(0001) face of beta-Si₃N₄ carrying 6.0 NH₂ sites and 6.0 NH sites per nm², band of the bend of CH bonded to two C and Hf (mixed with the C-C stretch of CH bonded to two C and Hf; the highest in wavenumber of 5 such; one mode per cell) at the reacting site after the step N-H* + Hf(MeCp)2Me(OMe) → N-Hf(MeCp)2(OMe)* + CH4, simulation cell of 1.5 nm² by DFT-PBEsol (remark: not checked against measurements; the product may have lower forms) -> infrared intensity (per cell, field normal to the surface) 1.0 km/mol
amorphous SiO₂ slab bearing 4.1 OH per square nanometer of surface, band of the umbrella of CH3 bonded to Si (2 modes per cell) at the reacting site after the step O-H* + SiMe3Cl → O-SiMe2Cl* + CH4, simulation cell of 1.5 nm² by DFT-PBEsol (remark: not checked against measurements; one small patch, and a learned potential made the glass; the product may have lower forms) -> infrared intensity (per cell, field normal to the surface) 28 km/mol
clean germanium (100) surface with p(2×2) dimer buckling, band of the Hf-Cl stretch of Cl bonded to Hf (2 modes per cell) at the reacting site after the step HfCl4 → HfCl3* + Cl*, simulation cell of 1.3 nm² by r2SCAN+rVV10 (remark: not checked against measurements; this method's intensities are noisy on Si and Ge, and weak ones by twofold or more; the product may have lower forms) -> infrared intensity (per cell, field normal to the surface) 34 km/mol
otherwise H-covered Si(110), band of the symmetric C-H stretch of CH3 bonded to Si (one mode per cell) at the reacting site after the step SiH3CH3(g) → SiH2CH3* + H* (at two bonded surface atoms (bare Si and bare Si)), 1.3 nm² cell by r2SCAN+rVV10 (remark: not checked against measurements; this method's intensities are noisy on Si and Ge, and weak ones by twofold or more; the product may have lower forms) -> infrared intensity (per cell, field normal to the surface) 2.5 km/mol